Computed values

Calculations on MoPtW2 (space group P4/mmm) with r²SCAN yield an elastic stiffness c13 of 261.9 GPa, an elastic stiffness c33 of 394.3 GPa, an elastic stiffness c44 of 185.2 GPa, a polycrystalline Poisson's ratio ν (Hill average) of 0.324, a polycrystalline longitudinal sound velocity of 5.172 km s⁻¹ and an isotropic aggregate V_S of 2.641 km s⁻¹.
With SG4, we obtain for Na2RbPS4 (space group I-42m) an elastic stiffness c13 of 13.89 GPa, an elastic stiffness c33 of 28.06 GPa, an elastic stiffness c44 of 9.02 GPa, a polycrystalline Poisson's ratio ν (Hill average) of 0.315, a polycrystalline longitudinal sound velocity of 3.892 km s⁻¹ and an isotropic aggregate V_S of 2.022 km s⁻¹.
Calculations on AlKO4Si (space group I-4) with GGA-PBEsol yield an elastic stiffness c13 of 38.01 GPa, an elastic stiffness c33 of 87.56 GPa, an elastic stiffness c44 of 5.77 GPa and a polycrystalline Poisson's ratio ν (Hill average) of 0.354.
With GGA-PBEsol, we obtain for Mg4S5Se3Zn4 (space group P3m1) an elastic stiffness c13 of 40.26 GPa, an elastic stiffness c33 of 109.2 GPa, an elastic stiffness c44 of 15.65 GPa, a polycrystalline Poisson's ratio ν (Hill average) of 0.345, a polycrystalline longitudinal sound velocity of 5.018 km s⁻¹ and an isotropic aggregate V_S of 2.439 km s⁻¹.
Calculations on Au3Ir (space group I4/mmm) with GGA-PBEsol yield an elastic stiffness c13 of 204.3 GPa, an elastic stiffness c33 of 245.1 GPa, an elastic stiffness c44 of 73.81 GPa, a direction-averaged ω_p of 4.496 eV, an ω_p (basal plane) of 4.675 eV and a bare c-axis plasma frequency ω_p,c of 4.115 eV.
With GGA-PBEsol, we obtain for IrPtW2 (space group I4/mmm) an elastic stiffness c13 of 225.4 GPa, an elastic stiffness c33 of 584.7 GPa, an elastic stiffness c44 of 233.7 GPa, a direction-averaged ω_p of 6.536 eV, an ω_p (basal plane) of 7.040 eV and a bare c-axis plasma frequency ω_p,c of 5.386 eV.
With GGA-PBEsol, we obtain for Hf2NbSb (space group P4/mmm) an elastic stiffness c13 of 82.25 GPa, an elastic stiffness c33 of 249.4 GPa, an elastic stiffness c44 of 76.44 GPa, a direction-averaged ω_p of 4.257 eV, an ω_p (basal plane) of 3.851 eV and a bare c-axis plasma frequency ω_p,c of 4.971 eV.
Calculations on HfTaMo2 (space group P4/mmm) with GGA-PBEsol yield an elastic stiffness c13 of 149.7 GPa, an elastic stiffness c33 of 289.4 GPa, an elastic stiffness c44 of 39.39 GPa, a direction-averaged ω_p of 7.661 eV, an ω_p (basal plane) of 7.696 eV and a bare c-axis plasma frequency ω_p,c of 7.591 eV.
Calculations on MoRh2Zn (space group P4/mmm) with GGA-PBEsol yield an elastic stiffness c13 of 184.3 GPa, an elastic stiffness c33 of 303.2 GPa, an elastic stiffness c44 of 147.6 GPa, a direction-averaged ω_p of 6.461 eV, an ω_p (basal plane) of 6.566 eV and a bare c-axis plasma frequency ω_p,c of 6.247 eV.
Calculations on GaPdPt2 (space group P4/mmm) with GGA-PBEsol yield an elastic stiffness c13 of 200.8 GPa, an elastic stiffness c33 of 275.8 GPa, an elastic stiffness c44 of 77.09 GPa, a direction-averaged ω_p of 6.671 eV, an ω_p (basal plane) of 6.805 eV and a bare c-axis plasma frequency ω_p,c of 6.396 eV.
With GGA-PBEsol, we obtain for Be3Cd3Se2Te4 (space group P3m1) an elastic stiffness c13 of 33.27 GPa, an elastic stiffness c33 of 120.5 GPa, an elastic stiffness c44 of 14.26 GPa, a polycrystalline Poisson's ratio ν (Hill average) of 0.338, a polycrystalline longitudinal sound velocity of 3.639 km s⁻¹ and an isotropic aggregate V_S of 1.799 km s⁻¹.
Calculations on Ba2PtSe (space group P4/mmm) with GGA-PBEsol yield an elastic stiffness c13 of 13.78 GPa, an elastic stiffness c33 of 95.76 GPa, an elastic stiffness c44 of 13.72 GPa, a polycrystalline Poisson's ratio ν (Hill average) of 0.281, a polycrystalline longitudinal sound velocity of 3.192 km s⁻¹ and an isotropic aggregate V_S of 1.763 km s⁻¹.
Calculations on PtS3SeV (space group P3m1) with r2SCAN+D3(BJ) yield an elastic stiffness c13 of 21.72 GPa, an elastic stiffness c33 of 29.79 GPa, an elastic stiffness c44 of 16.63 GPa, a max. atomic spin moment m_s of 1.272 μ_B and a polycrystalline Poisson's ratio ν (Hill average) of 0.313.
Calculations on Al2B2P3Sb (space group R3m) with GGA-PBEsol yield an elastic stiffness c13 of 48.88 GPa, an elastic stiffness c33 of 236.2 GPa, an elastic stiffness c44 of 48.61 GPa, a polycrystalline Poisson's ratio ν (Hill average) of 0.247, an estimated Vickers hardness (empirical correlation) of 9.098 GPa and a polycrystalline longitudinal sound velocity of 7.229 km s⁻¹.
Calculations on ZrTa2Ru (space group P4mm) with HSE06 yield an elastic stiffness c13 of 142.7 GPa, an elastic stiffness c33 of 239.8 GPa, an elastic stiffness c44 of 109.1 GPa, a polycrystalline Poisson's ratio ν (Hill average) of 0.297, a polycrystalline longitudinal sound velocity of 4.944 km s⁻¹ and an isotropic aggregate V_S of 2.655 km s⁻¹.
With LDA, we obtain for InO2Sc (space group R-3m) an elastic stiffness c13 of 105.4 GPa, an elastic stiffness c33 of 296.8 GPa, an elastic stiffness c44 of 34.57 GPa, a polycrystalline Poisson's ratio ν (Hill average) of 0.342, a polycrystalline longitudinal sound velocity of 6.004 km s⁻¹ and an isotropic aggregate V_S of 2.941 km s⁻¹.
Calculations on Pb4SnSTe4 (space group R3m) with GGA-PBEsol yield an elastic stiffness c13 of 36.76 GPa, an elastic stiffness c33 of 67.64 GPa, an elastic stiffness c44 of 46.76 GPa, a polycrystalline Poisson's ratio ν (Hill average) of 0.252, a polycrystalline longitudinal sound velocity of 3.285 km s⁻¹ and an isotropic aggregate V_S of 1.892 km s⁻¹.
Calculations on magnesium gallium selenide (MgGa2Se4) (space group P-42m) with LDA yield an elastic stiffness c13 of 30.66 GPa, an elastic stiffness c33 of 54.01 GPa, an elastic stiffness c44 of 23.89 GPa, a polycrystalline Poisson's ratio ν (Hill average) of 0.299, a polycrystalline longitudinal sound velocity of 3.914 km s⁻¹ and an isotropic aggregate V_S of 2.095 km s⁻¹.
Calculations on lithium aluminum iodide (LiAlI4) (space group I-4) with GGA-PBEsol yield an elastic stiffness c13 of 6.24 GPa, an elastic stiffness c33 of 11.31 GPa, an elastic stiffness c44 of 5.98 GPa, a polycrystalline Poisson's ratio ν (Hill average) of 0.260, a polycrystalline longitudinal sound velocity of 1.657 km s⁻¹ and an isotropic aggregate V_S of 0.943 km s⁻¹.
Calculations on ZrPb2S5Se (space group P3m1) with HSE06+D3(BJ) yield an elastic stiffness c13 of 18.66 GPa, an elastic stiffness c33 of 42.45 GPa, an elastic stiffness c44 of 8.88 GPa and a polycrystalline Poisson's ratio ν (Hill average) of 0.286.
With GGA-PBEsol, we obtain for Al2Se4Te (space group I4/m) an elastic stiffness c13 of 12.22 GPa, an elastic stiffness c33 of 89.13 GPa, an elastic stiffness c44 of 19.68 GPa, a polycrystalline Poisson's ratio ν (Hill average) of 0.149, a polycrystalline longitudinal sound velocity of 3.367 km s⁻¹ and an isotropic aggregate V_S of 2.163 km s⁻¹.
Calculations on S4TeZn5 (space group I-4m2) with rev-vdW-DF2 yield an elastic stiffness c13 of 53.40 GPa, an elastic stiffness c33 of 85.90 GPa, an elastic stiffness c44 of 37.11 GPa, a polycrystalline Poisson's ratio ν (Hill average) of 0.311, a polycrystalline longitudinal sound velocity of 4.819 km s⁻¹ and an isotropic aggregate V_S of 2.523 km s⁻¹.
With GGA-PBEsol, we obtain for GaScZr (space group I4mm) an elastic stiffness c13 of 84.20 GPa, an elastic stiffness c33 of 114.3 GPa, an elastic stiffness c44 of 88.71 GPa, a polycrystalline Poisson's ratio ν (Hill average) of 0.291, a polycrystalline longitudinal sound velocity of 5.168 km s⁻¹ and an isotropic aggregate V_S of 2.804 km s⁻¹.
Calculations on TaAl (space group P-6m2) with GGA-PBEsol yield an elastic stiffness c13 of 79.65 GPa, an elastic stiffness c33 of 329.6 GPa, an elastic stiffness c44 of 104.6 GPa, a polycrystalline Poisson's ratio ν (Hill average) of 0.254, a polycrystalline longitudinal sound velocity of 5.335 km s⁻¹ and an isotropic aggregate V_S of 3.062 km s⁻¹.
Calculations on CaCrMnP2 (space group I-4m2) with GGA-PBEsol yield an elastic stiffness c13 of 56.54 GPa, an elastic stiffness c33 of 127.8 GPa, an elastic stiffness c44 of 91.53 GPa, a max. atomic spin moment m_s of 1.638 μ_B, a polycrystalline Poisson's ratio ν (Hill average) of 0.200 and a polycrystalline longitudinal sound velocity of 6.670 km s⁻¹.
Calculations on CdMgPt2 (space group I4/mmm) with GGA-PBEsol yield an elastic stiffness c13 of 132.4 GPa, an elastic stiffness c33 of 202.0 GPa, an elastic stiffness c44 of 82.61 GPa, a polycrystalline Poisson's ratio ν (Hill average) of 0.321, a polycrystalline longitudinal sound velocity of 4.186 km s⁻¹ and an isotropic aggregate V_S of 2.150 km s⁻¹.
Calculations on Ba2Br2MgS2 (space group I4/mmm) with GGA-PBEsol yield an elastic stiffness c13 of 21.22 GPa, an elastic stiffness c33 of 68.85 GPa, an elastic stiffness c44 of 10.92 GPa, a polycrystalline Poisson's ratio ν (Hill average) of 0.294, a polycrystalline longitudinal sound velocity of 3.853 km s⁻¹ and an isotropic aggregate V_S of 2.080 km s⁻¹.
With HSE06, we obtain for PdRh2Ti (space group P4/mmm) an elastic stiffness c13 of 183.2 GPa, an elastic stiffness c33 of 365.9 GPa, an elastic stiffness c44 of 162.3 GPa, a polycrystalline Poisson's ratio ν (Hill average) of 0.272, a polycrystalline longitudinal sound velocity of 6.241 km s⁻¹ and an isotropic aggregate V_S of 3.493 km s⁻¹.
With GGA-PBEsol, we obtain for As2LaTa (space group R-3m) an elastic stiffness c13 of 91.33 GPa, an elastic stiffness c33 of 166.8 GPa, an elastic stiffness c44 of 95.45 GPa, a direction-averaged ω_p of 3.115 eV, an ω_p (basal plane) of 3.304 eV and a bare c-axis plasma frequency ω_p,c of 2.698 eV.
Calculations on CsHI2 (space group I4/mcm) with GGA-PBEsol yield an elastic stiffness c13 of 6.36 GPa, an elastic stiffness c33 of 11.19 GPa, an elastic stiffness c44 of 4.20 GPa, a polycrystalline Poisson's ratio ν (Hill average) of 0.294, a polycrystalline longitudinal sound velocity of 1.936 km s⁻¹ and an isotropic aggregate V_S of 1.045 km s⁻¹.
Calculations on In2NbTi (space group P4/mmm) with GGA-PBEsol yield an elastic stiffness c13 of 94.57 GPa, an elastic stiffness c33 of 185.8 GPa, an elastic stiffness c44 of 89.23 GPa, a direction-averaged ω_p of 4.227 eV, an ω_p (basal plane) of 4.295 eV and a bare c-axis plasma frequency ω_p,c of 4.086 eV.
With HSE06, we obtain for EuGaSiZn2 (space group I4mm) an elastic stiffness c13 of 33.15 GPa, an elastic stiffness c33 of 142.1 GPa, an elastic stiffness c44 of 65.03 GPa, a max. atomic spin moment m_s of 6.959 μ_B, a polycrystalline Poisson's ratio ν (Hill average) of 0.168 and a polycrystalline longitudinal sound velocity of 4.584 km s⁻¹.